{"compound": "initially clean Si(100)-p(2×2) (asymmetric dimers) with 8.5 Cl/nm² added", "system": "recoil ejection of SiCl3 from the surface, recoil group: whole SiCl3, direction: outward normal, surface attachment: 1 Si-Si bond, depth of group's Si below highest atom: 1.35 Å, cell: 1.18 nm², temperature: 0 K", "method": "r2SCAN", "length of its Si-Si bond to the surface (before the kick) [Å]": 2.36, "mean Si-Cl bond length within the group (before the kick) [Å]": 2.03, "group Bader charge q_Bader before recoil [e]": -0.18}